DFT results

## ZrTi3Se8, sheet
r²SCAN results
ionisation energy: 5.49 eV

## RaCa2Sb2 (P-3m1)
HISS+SOC results
average electron effective mass: 0.49 m₀

## h-WO3 (P6_3/mcm), P substitutional on O (PO) (next to 1 W), 1 of 18 replaced
GGA-PBEsol results
remark: doubtful: the cell isn't fully relaxed
net spin magnetisation per cell: 0.630 μ_B
largest local magnetic moment (spin contribution): 0.318 μ_B

## VW, (001) thin film, ~9 Å thick ({110} of the parent cubic lattice)
GGA-PBEsol results
near-Fermi-level density of states (DOS, window half-width ≈ 0.2 eV): 0.909 states/eV per atom

## Zr4CuGa (P4/mcc), (101) facet, thickness t = 4.1 Å
EV93 results
work function: 3.15 eV

## LaInF6 (Fm-3m), neutral H interstitial, 32-atom cell, from the pure elements
r²SCAN results
ΔEf: 2.23 eV

## Te2SeSO8 (Cm)
MACE-MPA-0 (machine-learned potential) results
ΔHf: -1.15 eV/atom

## Sb3AsSe6 (P2_1/m)
rVV10 results
ΔHf: -0.18 eV/atom

## Mg6AuBi2 (P-62m), (10-10) surface, 6.6 Å film
r²SCAN results
work function: 3.92 eV

## HfVO4 (P21/c), (010) surface, 7.7 Å film
r²SCAN results
largest local magnetic moment (spin contribution): 1.534 μ_B

## BaSr5O6 (C2/m), (010) facet, thickness t = 11.0 Å
HSE results
theoretical VBM–CBM gap: 2.74 eV

## Ca4PdIn (C2/c), (001) facet, thickness t = 11.2 Å
r²SCAN results
near-Fermi-level density of states (DOS, window half-width ≈ 0.2 eV): 0.555 states/eV per atom